Computed values

We ran BLYP on ScSnSe2I (1 0 0) (space group I-4m2, #119) (9.0 Å thick film) and found that its ionization potential (IP) is 5.31 eV.
We ran PBE on the (101) surface of TlSe (space group I4/mcm) (10.3 Å film) and found that its ionization potential (IP) is 4.93 eV.
When an atomically thin sheet of MnPtS4 is calculated with WC, the ionization potential (IP) is 6.19 eV.
We ran PBE+D3 on Ga3PAs2 (1 0 0) (space group Imm2, #44) (4.0 Å thick film) and found that its ionization potential (IP) is 5.37 eV.
When InAlN2 (1 1 0) (space group I-42d, #122) (6.6 Å thick film) is calculated with HSE06, the ionization potential (IP) is 5.97 eV.
When a (0 0 1)-oriented surface of baddeleyite (zirconium(IV) oxide) (7.8 Å thick film) is calculated with PBEsol, the ionization potential (IP) is 7.16 eV.
We ran HSE06 on In3GaN4 (11-20) (space group R3m, #160) (6.9 Å thick film) and found that its ionization potential (IP) is 5.91 eV.
We ran HSE06@PBE on baddeleyite-type NbNO (0 1 0) (5.0 Å thick film) and found that its ionization potential (IP) is 3.95 eV.
When an atomically thin sheet of Ge2S3Se is calculated with PBEsol (remark: doubtful), the ionization potential (IP) is 5.81 eV.
When the (0001) surface of Bi2O3 (space group R-3c) (9.2 Å film) is calculated with r2SCAN, the ionization potential (IP) is 4.11 eV.
We ran PBE+D3(BJ) on an atomically thin sheet of SnGeS4 (space group I4_1/a, #88) (3-layer) and found that its ionization potential (IP) is 5.82 eV.
When BaZnAsF (1 0 0) (space group P4/nmm, #129) (4.2 Å thick film) is calculated with PBE+D3(BJ), the ionization potential (IP) is 3.93 eV.
When the neutral V_Mo defect in a sheet of moly disulfide (MoS2) (in-plane strain ε_xx = ε_yy = -2.4%, 36 atoms per cell) is calculated with PBE, the ionization potential (IP) is 5.52 eV.
When Tl3Br2I (11-20) (space group P-6m2, #187) (6.8 Å thick film) is calculated with r2SCAN, the ionization potential (IP) is 5.42 eV.
When Sc4GaN5 (1 1 0) (space group C2/m, #12) (11.9 Å thick film) is calculated with PBEsol, the ionization potential (IP) is 3.57 eV.
When an atomically thin sheet of SnGeBi4S8 (space group C2/m, #12) (layer number N = 1) is calculated with rVV10, the ionization potential (IP) is 6.13 eV.
When BAlN2 (11-20) (space group P3m1, #156) (4.3 Å thick film) is calculated with MS2, the ionization potential (IP) is 4.99 eV.
When the (11-20) surface of Al2O3 (space group R3m) (10.6 Å film) is calculated with r2SCAN, the ionization potential (IP) is 7.02 eV.
We ran HSEsol on a sheet of As2Se3 and found that its ionization potential (IP) is 5.56 eV.
We ran HSE06 on a sheet of InGa2Se3 (remark: doubtful) and found that its ionization potential (IP) is 6.32 eV.
When an atomically thin sheet of 4H-stannic sulfide (space group P6_3mc, #186) (layer number N = 1) is calculated with HSE06@PBE, the ionization potential (IP) is 7.32 eV. As measured, SnS2 (P-3m1) has an ionisation energy of 6.54 eV.
When an atomically thin sheet of CdI2-type platinum(IV) selenide (2-layer) is calculated with PBE+D3(BJ), the ionization potential (IP) is 4.80 eV.
When the (10-10) surface of Al6SbAs5 (space group P31m) (12.2 Å film) is calculated with PBEsol, the ionization potential (IP) is 5.27 eV.
We ran PBE on Ga3AsSb2 (11-20) (space group P3m1, #156) (8.5 Å thick film) and found that its ionization potential (IP) is 4.62 eV.